crystal; space group; functional; result
SrGeAs₂; #122; r2SCAN+rVV10 shifted to the HSE06 gap; "long-wavelength index of refraction 3.28; ε_inf 10.8; index of refraction at 589 nm 4.19; Δn (long-wavelength limit) 0.303; birefringence Δn at 589 nm 0.388; photon energy at which the direct absorption coefficient reaches 1 μm⁻¹ 1.45 eV"
Bi₂S₆O₂₁; #2; r2SCAN+rVV10 shifted to the HSE06 gap; "long-wavelength index of refraction 1.75; ε_inf 3.08; index of refraction at 589 nm 1.78; Δn (long-wavelength limit) 0.026; birefringence Δn at 589 nm 0.028; Vd 48"
GdYS₃; #62; r2SCAN shifted to the HSE06 gap; "long-wavelength index of refraction 2.65; ε_inf 7.02; index of refraction at 589 nm 2.89; Δn (long-wavelength limit) 0.037; birefringence Δn at 589 nm 0.056; photon energy at which the direct absorption coefficient reaches 1 μm⁻¹ 2.07 eV"
C5H13N3O3; P-1; r2SCAN+rVV10 shifted to the HSE06 gap; "long-wavelength index of refraction 1.56; ε_inf 2.44; index of refraction at 589 nm 1.58; Δn (long-wavelength limit) 0.163; birefringence Δn at 589 nm 0.175; Vd 52"